Simulation summary

At the HSE06 level, the complex formed by a substitutional P impurity at the Si site and a substitutional B impurity at the C site in 4H-carborundum [P6_3mc, #186] (most stable configuration of each charge state) (remark: not checked against measurements) shows an Ω_rel for q = +1 with E_F at the valence-band maximum of 2.2 Å^3, a relaxation volume of the defect with charge +1, electron chemical potential at the CBM of 2.6 Å^3, a change in formation energy per unit tensile biaxial strain in the (001) plane for charge state +1 with the Fermi level at the valence band maximum of -47 meV/%, a lowest slope of formation energy vs. tensile strain among defect orientations, uniaxial stress along [100], charge +1, Fermi level at the valence band maximum of -59 meV/% and a strain coefficient of the formation energy (tension positive) for uniaxial loading along [100] with free lateral relaxation, most positive over orientations, charge +1, Fermi level at E_V of 33 meV/%. At the r²SCAN level, an O vacancy defect in monoclinic hafnium(IV) oxide [P2_1/c, #14] (most stable configuration of each charge state) (remark: not checked against measurements) shows an Ω_rel for q = +2 with E_F at the valence-band maximum of -0.2 Å^3, a relaxation volume of the defect with charge +2, electron chemical potential at the CBM of 1.6 Å^3, a change in formation energy per unit tensile biaxial strain in the (001) plane for charge state +2 with the Fermi level at the valence band maximum of 31 meV/% and a strain coefficient of the formation energy for uniaxial stress along [100], tension positive, charge state q = +2, E_F = VBM of 47 meV/%. At the HSE06 level, a Na interstitial defect in c-elemental silicon (most stable configuration of each charge state) shows an Ω_rel for q = +1 with E_F at the valence-band maximum of 14.5 Å^3, a relaxation volume of the defect with charge +1, electron chemical potential at the CBM of 11.7 Å^3, a change in formation energy per unit tensile biaxial strain in the (001) plane for charge state +1 with the Fermi level at the valence band maximum of -112 meV/% and a strain coefficient of the formation energy for uniaxial stress along [110], tension positive, charge state q = +1, E_F = VBM of -52 meV/%. According to r²SCAN, the complex formed by a N interstitial and a N interstitial in wurtzite aluminium nitride (most stable configuration of each charge state) (remark: not checked against measurements) has an Ω_rel for q = +2 with E_F at the valence-band maximum of 19.0 Å^3, a relaxation volume of the defect with charge +2, electron chemical potential at the CBM of 32.5 Å^3, a change in formation energy per unit tensile biaxial strain in the (001) plane for charge state +2 with the Fermi level at the valence band maximum of -360 meV/%, a lowest slope of formation energy vs. tensile strain among defect orientations, uniaxial stress along [100], charge +2, Fermi level at the valence band maximum of -186 meV/% and a strain coefficient of the formation energy (tension positive) for uniaxial loading along [100] with free lateral relaxation, most positive over orientations, charge +2, Fermi level at E_V of -14 meV/%.